Computed values

Crystal; Symmetry; Theory; Result
orthorhombic NpAgYS₄; Imma, #74; r2SCAN+rVV10; "average Bader volume of Ag 23.5 Å3; average Bader volume of Y 14.3 Å3; average Bader volume of Np 19.2 Å3; average Bader volume of S 29.7 Å3"
orthorhombic PtPd₄Cr; Pmmm, #47; DFT-r2SCAN; "average Bader volume of Cr 10.9 Å3; average Bader volume of Pd 15.3 Å3; average Bader volume of Pt 16.6 Å3"